Calculated properties

Si, N_Si center, charge 0, spin 1/2, about C3v symmetry, nucleus: Si with 4 Si at 2.35 to 2.36 Å, 5.83 Å from the atom with the most spin, mean of 3 alike by PBEsol on HSE06 geometries => net spin on the atom (in its Voronoi cell) 0.017 electrons